ZrIBr [C2/m] / r2SCAN+rVV10, averaged at 300 K / mean hole mass 1.01 mₑ
scheelite-type calcium molybdate / r2SCAN, averaged at 300 K / mean hole mass 3.10 mₑ
Ca$_{6}$GeN$_{2}$Se [Cmmm] / r2SCAN, averaged at 300 K / mean hole mass 0.32 mₑ
niobium oxide diiodide [C2] / r2SCAN+rVV10, averaged at 300 K / mean hole mass 2.469 mₑ
BaGa2O4 [Cm] / a calculation of effective masses (r2SCAN on HSE06's structure, without spin-orbit coupling) / mean hole mass 2.78 mₑ / density-of-states mass of the electrons 0.39 mₑ / electron mass in the lightest direction 0.38 mₑ / electron mass in the heaviest direction 0.41 mₑ / electrons' distance to the next band at their edge 2.91 eV / density-of-states mass of the holes 5.16 mₑ
KLiO [P6$_{3}$/mmc] / a calculation of effective masses (r2SCAN on HSE06's structure, without spin-orbit coupling) / mean hole mass 2.61 mₑ / density-of-states mass of the electrons 0.46 mₑ / electron mass in the lightest direction 0.39 mₑ / electron mass in the heaviest direction 0.52 mₑ / electrons' distance to the next band at their edge 2.05 eV / density-of-states mass of the holes 4.53 mₑ
CuIn3S5 [C222] / a calculation of effective masses (r2SCAN on HSE06+D3's structure, without spin-orbit coupling) / mean hole mass 1.57 mₑ / density-of-states mass of the electrons 0.19 mₑ / electron mass in the lightest direction 0.20 mₑ / electron mass in the heaviest direction 0.22 mₑ / electrons' distance to the next band at their edge 1.48 eV / density-of-states mass of the holes 3.96 mₑ
CdSiO3 [R-3c] / a calculation of effective masses (r2SCAN on HSE06's structure, without spin-orbit coupling) / mean hole mass 1.98 mₑ / density-of-states mass of the electrons 0.35 mₑ / electron mass in the lightest direction 0.34 mₑ / electron mass in the heaviest direction 0.38 mₑ / electrons' distance to the next band at their edge 1.33 eV / density-of-states mass of the holes 3.14 mₑ
Y$_{2}$TeO$_{6}$ [P321] / a calculation of effective masses (r2SCAN on HSE06's structure, without spin-orbit coupling) / mean hole mass 7.44 mₑ / density-of-states mass of the electrons 0.79 mₑ / electron mass in the lightest direction 0.75 mₑ / electron mass in the heaviest direction 1.01 mₑ / electrons' distance to the next band at their edge 0.17 eV / density-of-states mass of the holes 7.77 mₑ
double perovskite Sr$_{2}$CrOsO$_{6}$ [R$\bar{3}$] / r2SCAN, averaged at 300 K / mean hole mass 2.08 mₑ
CsSn2IBr4 [I4/mcm] / r2SCAN+rVV10, averaged at 300 K / mean hole mass 1.85 mₑ
Ag$_{2}$WSe$_{4}$ [I$\bar{4}$2m] / r2SCAN, averaged at 300 K / mean hole mass 1.15 mₑ
Al2TeO6 [P-31m] / a calculation of effective masses (r2SCAN on HSE06's structure, without spin-orbit coupling) / mean hole mass 1.69 mₑ / density-of-states mass of the electrons 0.36 mₑ / electron mass in the lightest direction 0.33 mₑ / electron mass in the heaviest direction 0.40 mₑ / electrons' distance to the next band at their edge 5.00 eV / density-of-states mass of the holes 3.28 mₑ
SrZn$_{2}$N$_{2}$ [P$\bar{3}$m1] / a calculation of effective masses (r2SCAN on HSE06's structure, without spin-orbit coupling) / mean hole mass 0.78 mₑ / density-of-states mass of the electrons 0.13 mₑ / electron mass in the lightest direction 0.14 mₑ / electron mass in the heaviest direction 0.16 mₑ / electrons' distance to the next band at their edge 2.50 eV / density-of-states mass of the holes 1.47 mₑ
YInSb2O8 [P2/c] / a calculation of effective masses (r2SCAN on HSE06's structure, without spin-orbit coupling) / mean hole mass 7.98 mₑ / density-of-states mass of the electrons 0.32 mₑ / electron mass in the lightest direction 0.31 mₑ / electron mass in the heaviest direction 0.37 mₑ / electrons' distance to the next band at their edge 1.97 eV / density-of-states mass of the holes 8.89 mₑ
ReAlSi [Cmcm] / r2SCAN, averaged at 300 K / mean hole mass 0.31 mₑ
LaInOI$_{2}$ [P4/nmm] / r2SCAN, averaged at 300 K / mean hole mass 0.97 mₑ
Cd2SiS4 [I-42m] / r2SCAN, averaged at 300 K / mean hole mass 0.94 mₑ
CsTe$_{2}$O$_{6}$ [R$\bar{3}$m] / r2SCAN, averaged at 300 K / mean hole mass 0.71 mₑ
Rb$_{2}$BiF$_{5}$ [P4mm] / r2SCAN, averaged at 300 K / mean hole mass 2.17 mₑ
MoAs$_{2}$Te$_{2}$ [P3m1] / r2SCAN+D4, averaged at 300 K / mean hole mass 1.87 mₑ
Bi$_{6}$O$_{4}$S$_{5}$ [I4/mmm] / r2SCAN+rVV10, averaged at 300 K / mean hole mass 0.91 mₑ
GaSiS [R$\bar{3}$m] / a calculation of effective masses (r2SCAN on HSE06's structure, without spin-orbit coupling) / mean hole mass 0.48 mₑ / density-of-states mass of the electrons 0.27 mₑ / electron mass in the lightest direction 0.21 mₑ / electron mass in the heaviest direction 0.49 mₑ / electrons' distance to the next band at their edge 1.03 eV / density-of-states mass of the holes 1.75 mₑ
LiYS2 [R-3m] / a calculation of effective masses (r2SCAN on HSE06's structure, without spin-orbit coupling) / mean hole mass 0.97 mₑ / density-of-states mass of the electrons 1.23 mₑ / electron mass in the lightest direction 0.46 mₑ / electron mass in the heaviest direction 0.56 mₑ / electrons' distance to the next band at their edge 3.34 eV / density-of-states mass of the holes 2.70 mₑ